At the r2SCAN level, RuIr3Cu2B3 (Amm2) shows a DOS at E_F of 0.43 per eV per atom.